DFT results

Within r²SCAN, AcAlTeO6 (P-31c) is found to have a 5s orbital population per Te atom (occupied states) of 0.7, a barycentre of the filled part of the Te 5s band referenced to the valence band edge E_v of -8.61 eV, a 5p orbital population per Te atom (occupied states) of 1.3, a barycentre of the filled part of the Te 5p band referenced to the valence band edge E_v of -4.78 eV, a 2p orbital population per O atom (occupied states) of 5.0 and a barycentre of the filled part of the O 2p band referenced to the valence band edge E_v of -1.94 eV.
Within r²SCAN, Hf2MoSb (P4/mmm) is found to have a 5d orbital population per Hf atom (occupied states) of 3.1, an occupied Hf 5d band centre relative to E_F of -2.37 eV, a 4d orbital population per Mo atom (occupied states) of 5.4, an occupied Mo 4d band centre relative to E_F of -1.92 eV, a 5s orbital population per Sb atom (occupied states) of 1.4 and an occupied Sb 5s band centre relative to E_F of -10.66 eV.
Rb2Sc2PaS6 (C2/m) was studied in r2SCAN+rVV10, where its 4p orbital population per Rb atom (occupied states) equals 6.0, its barycentre of the filled part of the Rb 4p band referenced to the valence band edge E_v equals -12.28 eV, its 3d orbital population per Sc atom (occupied states) equals 1.6, its 6d orbital population per Pa atom (occupied states) equals 2.4, its 5f orbital population per Pa atom (occupied states) equals 1.8 and its barycentre of the filled part of the Pa 5f band referenced to the valence band edge E_v equals -1.43 eV.
Within r²SCAN, NbPdAs2 (Pnma) is found to have a 4d orbital population per Nb atom (occupied states) of 4.4, an occupied Nb 4d band centre relative to E_F of -3.16 eV, a 4d orbital population per Pd atom (occupied states) of 9.1, an occupied Pd 4d band centre relative to E_F of -3.78 eV, a 4s orbital population per As atom (occupied states) of 1.6 and an occupied As 4s band centre relative to E_F of -11.96 eV.
Tl4SeIF (P21/m) was studied in r2SCAN+rVV10, where its 5p orbital population per I atom (occupied states) equals 5.2, its barycentre of the filled part of the I 5p band referenced to the valence band edge E_v equals -2.29 eV, its 2p orbital population per F atom (occupied states) equals 5.6 and its barycentre of the filled part of the F 2p band referenced to the valence band edge E_v equals -4.90 eV.
Ba3GeO (Imma) was studied in r2SCAN+rVV10, where its 5p orbital population per Ba atom (occupied states) equals 5.9, its barycentre of the filled part of the Ba 5p band referenced to the valence band edge E_v equals -13.98 eV, its 4s orbital population per Ge atom (occupied states) equals 1.7, its barycentre of the filled part of the Ge 4s band referenced to the valence band edge E_v equals -7.17 eV, its 4p orbital population per Ge atom (occupied states) equals 4.2 and its barycentre of the filled part of the Ge 4p band referenced to the valence band edge E_v equals -1.02 eV.
Tl2PaSn2S6 (C2/m) was studied in r2SCAN+rVV10, where its 5s orbital population per Sn atom (occupied states) equals 1.7, its occupied Sn 5s band centre relative to E_F equals -5.44 eV, its 5p orbital population per Sn atom (occupied states) equals 1.7, its 3p orbital population per S atom (occupied states) equals 4.5 and its occupied S 3p band centre relative to E_F equals -2.85 eV.
Within r²SCAN, SrCrThN4 (P21/m) is found to have a 2p orbital population per N atom (occupied states) of 4.0 and a barycentre of the filled part of the N 2p band referenced to the valence band edge E_v of -2.08 eV.